Calculated properties

DFT-r2SCAN gives Na2SnGeCl6 in R3 (-1.5% uniaxial strain along [1-100]) a calculated band gap of 4.1 eV.
MN12-SX predicts that rhombohedral CsNa2RhCl6 in R-3 (at 8 GPa) has a calculated band gap of 4.2 eV.
DFT-PBEsol gives tetragonal YLuTaAsO8 in I-4m2 an elastic constant C33 of 314.3 GPa, an elastic constant C44 of 40.10 GPa, a Poisson's ratio (Hill average) of 0.340, a longitudinal speed of sound in a polycrystal of 5.554 km/s, a transverse speed of sound in a polycrystal of 2.732 km/s and an elastic Debye temperature of 383.5 K.
PET-OMat-S (machine-learned potential) predicts that trigonal Ti3Al3Si2C4 in P-3m1 has a lowest optical phonon at the zone centre (negative if imaginary) of 35.96 cm⁻¹.